When Hf5ZnSb3 (P6_3/mcm) is calculated with DFT (r2SCAN), the DOS near E_F (about ±0.4 eV) is 0.428 states/eV per atom. We ran r2SCAN+SOC on Ga3B2P3Sb2(11-20) (R3m) (3.8 Å film) and found that its ionization potential (IP) is 5.33 eV. When Ni substituting for Rh in FeRhCo2 (I-4m2) (1 in 8) is calculated with SOGGA, the DOS near E_F (about ±0.4 eV) is 1.339 states/eV per atom, the spin polarization near the Fermi level is -28.56 %, the total magnetic moment per cell is 53.25 μ_B and the maximum spin magnetic moment on a single atom is 2.698 μ_B. When Cl_Br (4-fold site) in Na2FeBr4 (Cmmm) (1 in 16) is calculated with DFT (r2SCAN), the total magnetic moment per cell is 16 μ_B and the maximum spin magnetic moment on a single atom is 3.633 μ_B. We ran DFT-PBEsol on Tl_In (site 1 of 2) in InSnSb (R3m) (1 in 8) and found that its DOS near E_F (about ±0.4 eV) is 0.419 states/eV per atom. When neutral La_Pt in La3Pt2Si4 (C2/m) (27-atom cell) is calculated with DFT-PBEsol, the DOS near E_F (about ±0.4 eV) is 0.570 states/eV per atom. When PtAgBi2 (P-3m1) is calculated with DFT (r2SCAN), the unit-cell parameter a is 4.460 Å, the c-axis length is 5.707 Å, the density is 12.18 g/cm³, the average nearest-neighbor distance ⟨d_NN⟩ is 2.851 Å and the mean bond length at the Ag site for 8-fold coordination is 2.999 Å. We ran DFT-PBEsol on a neutral F vacancy in elpasolite Cs2NaBiF6 (Fm-3m) (30-atom cell, from the pure elements) and found that its formation enthalpy is 5.08 eV. Experiment gives Cu2GeSe3 (Imm2) a band gap of 0.78 eV (direct). We ran r2SCANh on Cu2GeSe3 (Cmc21) and found that its calculated bandgap energy is 0.76 eV. We ran hybrid DFT (HSE06) on BaCuBSe3(001) (C2/m) (14.1 Å film) and found that its calculated minimum direct energy gap is 1.831 eV. When Hf6FeAs2 (P-62m) is calculated with mBEEF, the DOS near E_F (about ±0.4 eV) is 0.748 states/eV per atom. When Al substituting for Ge (8-fold site) in PdNi5PtGe4 (P3m1) (1 in 12) is calculated with hybrid DFT (HSE06), the DOS near E_F (about ±0.4 eV) is 0.348 states/eV per atom. We ran DFT-PBEsol on Ir3CoSi2(110) (Pmc2_1) (10.4 Å film) and found that its DOS near E_F (about ±0.2 eV) is 0.754 states/eV per atom, its spin polarization near the Fermi level is -9.57 % and its maximum spin magnetic moment on a single atom is 1.095 μ_B. When a neutral Fe vacancy in FeSb2O6 (P42/mnm) (36-atom cell, from the pure elements) is calculated with DFT (r2SCAN) (remark: doubtful), the formation enthalpy is 2.76 eV. We ran r2SCAN+rVV10 on Ru_Pd in delafossite PdCoO2 (R-3m) (1 in 7) and found that its energy of substitution is 0.93 eV. When Cs4BiSbO5 (Cm) is calculated with MACE-MPA-0+D3(BJ) (machine-learned potential), the cell volume per atom is 28.0 Å3/atom. When Ge substituting for Si in YSi2 (P6/mmm) (1 in 16) is calculated with WC (remark: doubtful: it includes the strain energy of another functional's geometry), the energy of substitution is 0.14 eV. We ran TASK on Pb_Bi in Cs3Bi2Cl9 (P321) (1 in 4) and found that its total magnetic moment per cell is 1.001 μ_B and its maximum spin magnetic moment on a single atom is 0.220 μ_B. When the (010) surface of Li2TiO3 (C2/c) (12.8 Å film) is calculated with DFT-PBEsol, the electron affinity χ is 4.51 eV. When TaSn2Se6 (C2/m) is calculated with rVV10, the lowest q = 0 optical phonon frequency ν_opt (minus sign if imaginary) is -68.05 cm-1. We ran r2SCAN+SOC on Ca3Ag2Zn(101) (P4/mmm) (10.3 Å film) (remark: doubtful: it includes the strain energy of another functional's geometry) and found that its surface energy is 0.84 J/m^2. We ran SCAN+rVV10 on CaRhSn2(001) (Cmcm) (7.5 Å film) (remark: doubtful: it includes the strain energy of another functional's geometry) and found that its surface energy is 1.13 J/m^2. We ran DFT-PBEsol on Ca3Mg2Ga4(010) (C2/m) (9.0 Å film) and found that its vacuum work function is 3.52 eV. When NiWP2 (P6_3/mmc) is calculated with DFT (r2SCAN), the cell volume per atom is 13.4 Å3/atom.